[HISS] cubic IrAsTe [P213], (001)-oriented surface, 15.4 Å film: computed band gap E_g = 1.15 eV